| compound | symmetry | case | theory | remark | result |
|---|---|---|---|---|---|
| half-Heusler BiErPt | - | - | LDA+U+SOC | doubtful: the cells may be in different spin or electronic states, so their differences needn't come from the stated change | DOS within ~0.2 eV of E_F 1.021 states/eV per atom; highest atom-resolved orbital moment m_L in absolute value 4.859 μB |
| NaCl-type indium monoselenide | - | - | r2SCAN+D4 | - | DOS within ~0.2 eV of E_F 0.483 states/eV per atom; avg. Fermi velocity v_F 8.417 10⁵ m/s |
| YSi2 | P6/mmm | +3.6% uniaxial strain along [1-100] | r2SCAN+rVV10 | - | DOS within ~0.2 eV of E_F 0.452 states/eV per atom; avg. Fermi velocity v_F 7.658 10⁵ m/s; stress along the uniaxial loading direction (positive for tension) -1.760 GPa |
| Al2CuPt | Cmmm | on the lattice of IrPtAl2 | r2SCAN+SOC | - | DOS within ~0.2 eV of E_F 0.261 states/eV per atom; avg. Fermi velocity v_F 8.295 10⁵ m/s |